HSE06 gives t-phase Hf0.5Zr0.5O2 (space group P42/nmc) with 9.38 cation% Ti (0 GPa, Zr15Hf14Ti3O64 quasirandom supercell, single configuration) (remark: not checked against measurements; the tetragonal cell is distorted, and is tetragonal only on average) a calculated VBM–CBM gap (counting any defect levels) of 5.10 eV.
HSE06 predicts that B on Si's site next to C on Si's site in α-quartz SiO2 (P3221) (in its lowest form at each charge) (remark: the pair may not be bound; not checked against measurements) has a min eig(P_ij), elastic dipole tensor, q = -1, E_F − E_VBM = 0 (positive for expansion) of -12.9 eV, a middle eigenvalue of the elastic dipole tensor, charge state -1, E_F at the valence band maximum (positive for lattice expansion) of -12.7 eV and a largest principal value of the elastic dipole tensor in charge state -1 with the Fermi level at the VBM (positive for lattice expansion) of -7.0 eV.
r2SCAN-D4//ωB97X-D3(BJ) predicts that the EI fragmentation Co(SiCl3)(CO) + e⁻ → [SiCl3]⁺ + Co(CO) + 2e⁻ (gas phase) (remark: not checked against measurements) has an E_th (thermochemical, 0 K) of 10.72 eV.
B2GP-PLYP-D3(BJ)//ωB97X-D3(BJ) gives the gas-phase dissociative electron attachment e⁻ + Zr(CH2tBu)Cl3 → Zr(CH2tBu)Cl2⁻ + Cl (remark: not checked against measurements; a ground state's spin is unsure) an E_th (thermochemical, 0 K) of 4.10 eV.
B2GP-PLYP-D3(BJ)//ωB97X-D3(BJ) predicts that the gas-phase dissociative electron attachment e⁻ + AlMe(SMe) → Al(SMe) + CH3⁻ (remark: not checked against measurements) has an E_th (thermochemical, 0 K) of 1.75 eV.
r2SCAN+rVV10 predicts that the tetragonal (P42/nmc) phase of ZrO2 doped with Be on 3.12% of cation sites, with 1.56% of the O sites vacant for charge compensation (Zr31BeO63 SQS supercell, one configuration, matched to the polar phase's (001) plane at +2% biaxial strain, own lowest-energy orientation) (remark: the tetragonal cell is distorted, and is tetragonal only on average) has a Bader charge of Be (average) of 1.76 e, a Bader charge of Zr (average) of 2.68 e and a Bader charge of O (average) of -1.35 e.
HSE06 predicts that S_Se substitutional impurity in unsupported Janus monolayer WSSe with 2H structure (remark: not checked against measurements) has a formation energy when neutral (from α-S and solid Se) of -0.46 eV.
r2SCAN gives an O atom (bonded to 2 In and 1 Ga; 3.82 Å from the defect) at interstitial H (charge -1; as a hydroxyl; nearest metals Ga at 2.4 Å, In at 2.6 Å, In at 2.6 Å, Ga at 2.8 Å and In at 2.9 Å) in amorphous In-Ga-O with In:Ga = 2:1 (remark: such values missed their lab check; a learned potential made the glass; metals trap two of the electrons, and in HSE06 such forms are almost never as stable as charge +1) a ¹⁷O quadrupole coupling C_Q (eQV_zz/h) of 4.42 MHz and a quadrupolar asymmetry parameter η_Q of 0.76.